Computed values

Within r2SCAN meta-GGA, In2Ga3AlP6 (Cm, monoclinic) is found to have a lattice parameter along the a axis of 19.74 Å, a b of 3.652 Å, a lattice parameter c of 7.002 Å, a theoretical density of 4.411 g/cm^3, a nearest-neighbor distance averaged over all atoms of 2.404 Å and a β (conventional cell) of 103.6 deg. Within r2SCAN+D3(BJ), Se3Cl2 (P21/c) (+1.2% uniaxial strain along [100]) is found to have a strain energy of 0.167 meV/atom and a σ_uniaxial (tensile > 0) of 0.261 GPa.